[PBEsol] Sc2SeS [P63/mmc], Cl substituting for Se, 1 in 8: density of states within about 0.4 eV of the Fermi level = 0.410 states/eV per atom
[PBEsol] Na1 O3 (010) [Imm2], 10.8-Å-thick slab: work function = 5.38 eV
[r2SCAN] C2 S2 Y1 Zr3 [P3m1], Si substitutional on C (SiC) (next to 6 Zr), 1 in every 8 substituted: density of states within about 0.4 eV of the Fermi level = 0.312 states/eV per atom
[PBEsol] B4 La2 Rh5 [Fmmm], Co substitutional on Rh (CoRh) (site 1 of 3), 1 in every 15 substituted: density of states within about 0.4 eV of the Fermi level = 0.362 states/eV per atom
[r2SCAN+D3(BJ)-ATM] Mg4 O8 Si1 Sn1 [P3m1], neutral vacancy on the O sublattice (VO) (site 4 of 4), 42-atom cell, chemical potentials of the pure elements: formation energy = 3.58 eV
[r2SCAN+D3(BJ)] Ca1 Cl1 O1 [C2/m], ultrathin sheet, 1-layer-thick film: theoretical band gap = 3.51 eV
[HSE06] Bi1 Ni1 Sn1 (11-20) [R-3m], 4.2-Å-thick slab (remark: doubtful): theoretical smallest direct gap = 0.489 eV
[r2SCAN] Cd6 Hg1 S3 Te4 [R3m], neutral vacancy on the Cd sublattice (VCd) (site 1 of 6), simulation box of 42 atoms (remark: doubtful): net spin moment of the cell = 0.464 μB, largest spin moment on one atom = 0.078 μB
[PBEsol] C1 N3 Ta4 [P-6m2], As substitutional on N (AsN) (site 1 of 2), 1 in every 12 substituted: substitution energy = 5.01 eV
[HSE06] Zr3Ti2Zn, (110) film, about 9 Å thick: theoretical band gap = 0.00 eV
[r2SCAN] In8Te2Se3S3, neutral In-on-Se antisite (site 2 of 3) in a sheet, 32-atom cell (remark: doubtful): net spin moment of the cell = 0.333 μB, largest spin moment on one atom = 0.030 μB
[r2SCAN] Br4 F2 Rb2 V1 (100) [I4/mmm], 11.2-Å-thick slab: largest spin moment on one atom = 0.988 μB
[HSE06] Mg2 Mn1 S8 Sc3 [R-3m], Bi substitutional on Mg (BiMg), 1 in every 4 substituted (remark: doubtful: it includes the strain energy of another functional's geometry): substitution energy = 2.30 eV
[PBEsol] Ta4AlGe [I422]: elastic constant C33 = 344.3 GPa, elastic constant C44 = 144.0 GPa, Poisson's ratio (Hill average) = 0.267, longitudinal speed of sound in a polycrystal = 5.073 km/s, transverse speed of sound in a polycrystal = 2.859 km/s, elastic Debye temperature = 371.2 K
[r2SCAN] Pt1 Sc1 Zn1 [Cmcm]: density of states within about 0.4 eV of the Fermi level = 0.457 states/eV per atom
[PBEsol] Pb2STe [R3m], (11-20) surface, 8.5 Å film: ionization energy = 4.71 eV
[PBEsol+SOC] Al3 In3 P5 Sb1 [Pm], Fe substitutional on Al (FeAl) (site 3 of 3), 1 in every 6 substituted (remark: doubtful: the moment doesn't fit the electron count, so bands are partly filled on this k-mesh): net spin moment of the cell = 4.33 μB, largest spin moment on one atom = 3.204 μB, largest orbital moment on one atom, in size = 0.077 μB
[r2SCAN+rVV10] InGa3Al4P8 [R3m], neutral P vacancy (site 8 of 8), 48-atom cell, from the pure elements: formation energy = 2.41 eV
[PBEsol] Cu1 Hf1 Pd1 Pt1 (100) [I-4m2], 4.0-Å-thick slab: surface energy = 2.23 J/m²
[HSE06] Hf1 Ir4 Zn2 Zr1 [P4/mmm] (remark: doubtful): density of states within about 0.4 eV of the Fermi level = 0.085 states/eV per atom
[r2SCAN] Al2 In1 N5 Sc2 [I4mm]: lattice constant a = 3.121 Å, lattice constant c = 21.80 Å
[PBEsol+SOC] Mg2 O4 V1 [Fd-3m], Cl substitutional on O (Cl_O), 1 in every 16 substituted: density of states within about 0.4 eV of the Fermi level = 0.364 states/eV per atom, net spin moment of the cell = 4.999 μB, largest spin moment on one atom = 1.623 μB, largest orbital moment on one atom, in size = 0.054 μB
[r2SCAN] C3 Hf2 Ta2 (001) [C2/m], 10.6-Å-thick slab: theoretical band gap = 0.00 eV
[MACE-MPA-0 (machine-learned potential)] Au1 Bi1 Ni1 Sn1 [P3m1]: volume = 21.8 Å³ per atom
[r2SCANh] CdHgZnSe3 [P3m1]: theoretical widest gap near the Fermi level = 0.865 eV, theoretical gap between filled and empty levels = 0.865 eV
[r2SCAN+rVV10] Al5 Cu1 Ni2 (11-20) [R3m], 5.6-Å-thick slab: surface energy = 1.57 J/m²
[PBEsol] Au2 Ni1 [I4/mmm]: formation energy = 0.05 eV per atom
[r2SCAN] Ba5 Bi1 Pd2 [Fmmm], neutral Pd self-interstitial (Pd_i), 32-atom cell, chemical potentials of the pure elements: formation energy = -0.13 eV
[HSEsol] Al1 As1 Ca2 Ge1 (010) [P2_1/m], 4.2-Å-thick slab: theoretical smallest direct gap = 0.900 eV
[WC] As1 Rh1 Te1, slab model of the (001) surface, ~12 Å thick: electron affinity = 4.67 eV
[r2SCAN] cubic Zr2C [Fd-3m], (001) surface, 7.0 Å film: density of states within about 0.2 eV of the Fermi level = 0.661 states/eV per atom
[vdW-DF3-opt1] YCo2BGe [I4mm], (100) surface, 3.7 Å film (remark: doubtful): density of states within about 0.2 eV of the Fermi level = 0.858 states/eV per atom